Simulation summary

With r2SCAN, we obtain for an O atom (bonded to 1 Ga and 3 Zn at 1.96 to 2.03 Å) in amorphous In-Ga-Zn oxide (In:Ga:Zn = 2:1:3) (defect-free, quenched sample 6) (remark: such values missed their lab check; a learned potential made the glass) a quadrupole coupling C_Q of ¹⁷O of -3.16 MHz and a field-gradient asymmetry η of 0.71. Calculations on the reaction N2H4* → 2 NH2* on Ru(0001) precovered with 1.3 dmbd per nm² (1.59 nm² cell, dmbd: 2,3-dimethylbutadiene) with optB88-vdW//rev-vdW-DF2 (remark: the same calculation in rev-vdW-DF2 missed its lab check on clean surfaces' barriers; any barrier to entering the layer is left out) yield an energy of the transition state relative to the gas-phase reactant of -1.02 eV. Calculations on an O vacancy near the interface of amorphous SiO2 on β-Ga2O3(-201) (1.5 Å into the amorphous SiO2 from interface 1, total charge +1, reaction: among the atoms of Si-H-Si, a step that breaks Ga-O, O-Si and Si-H and forms Ga-O, Ga-O and O-H) with r2SCAN (remark: one path at one site in one model; a more direct path may be much lower; may include a change elsewhere in the stack; only H's modes are counted; not checked against measurements) yield a zero-point correction to the forward barrier (with hydrogen) of -0.109 eV, a zero-point correction to the forward barrier (with deuterium) of -0.077 eV, a zero-point correction to the reverse barrier (with hydrogen) of -0.157 eV, a zero-point correction to the reverse barrier (with deuterium) of -0.111 eV, a zero-point correction to the reaction energy (with hydrogen) of 0.048 eV and a zero-point correction to the reaction energy (with deuterium) of 0.034 eV. With TASK on r²SCAN+rVV10 geometries, we obtain for a (001)-oriented polar orthorhombic Hf0.5Zr0.5O2 film (space group Pca2_1) between two short-circuited RuAl(110) electrodes (8 cation planes thick, ordered alloy, CsCl-type RuAl strained to fit the film, abrupt single-domain model, polarization counted from cubic fluorite, with 1/2 N added for each outermost cation at its top interface, polarized away from the top interface) (remark: the same calculation in HSE06 missed its lab check) an electron barrier (interface that the polarization points away from) of 2.10 eV, an electron barrier (interface that the polarization points toward) of 2.03 eV, a hole barrier (interface that the polarization points away from) of 3.25 eV and a hole barrier (interface that the polarization points toward) of 3.32 eV. Calculations on the gas-phase dissociative electron attachment e⁻ + CrCpF → CrF⁻ + Cp with CCSD(T)//ωB97X-D3(BJ) (remark: not checked against measurements) yield a thermochemical threshold energy at 0 K of 2.46 eV. Calculations on a PKA on the Ga sublattice of ordered In0.5Ga0.5As (CuAu-ordered zinc blende structure, bonded to 4 As, 144-atom cell at 0 K, kicked about 3° off [111], 5° from pointing at a bonded neighbour, on a line that passes 0.2 Å from the As atom 2.5 Å ahead) with r²SCAN molecular dynamics (remark: not checked against measurements) yield a threshold displacement energy (for any lasting damage) of 12.5 eV and a threshold displacement energy (for a Frenkel pair, not necessarily of the struck atom) of 15.0 eV. With HSE06 ΔSCF on r²SCAN+rVV10 geometries, we obtain for a Ga atom (in C2H5Ga; bonded to C, and to 3 O of the surface) of the adsorbed product of the step O-H* + O-GaEt2* → (O)2GaEt* + C2H6 (earlier: GaEt3 binds at O-H and loses Et as C2H6) on hydroxylated α-Al2O3(0001), with 15.3 bridging OH per nm² (coverage 0.73 per nm²) (remark: not checked against measurements; the product may have lower forms) a core-level Ga 2p3/2 binding-energy shift (relative to Ga bonded to 3 C in gaseous GaEt3) of -1.73 eV. Calculations on the reaction Al(C2H5)3* → Al(C2H5)2* + C2H5* on Al/Sc-terminated Al3Sc(111) precovered with 2.5 Me-amd per nm² (2.03 nm² cell, Me-amd: N,N'-dimethylacetamidinate) with RPBE//rev-vdW-DF2 (remark: the layer rearranges into a higher form than its reference, and a lower one may exist; the reactant is unbound in this method, so this means little) yield an activation barrier from the adsorbed reactant of 0.66 eV.